Simulation summary

* zirconium titanium germanide (ZrTiGe) (P-62m), (10-10) surface plane, 18.3 Å thick layer: mBEEF calculated energy gap 0.00 eV
* Hg3Se2Te (Cc), (010) surface plane, 6.7 Å thick layer: DFT-LDA electron affinity χ 4.71 eV
* Sc3Pt2Ag3 intermetallic (P-62m): DFT (PBEsol) elastic stiffness constant C33 126.8 GPa, elastic stiffness constant C44 49.84 GPa, ν (Hill average) 0.327, longitudinal sound velocity v_l (polycrystalline) 4.184 km/s, polycrystalline transverse sound velocity 2.121 km/s, Debye characteristic temperature from elastic data 268.6 K
* rubidium chromium chloride (Rb2CrCl4) (I4/mmm), (100) surface plane, 7.4 Å thick layer: PBEsol+DMFT calculated energy gap 1.15 eV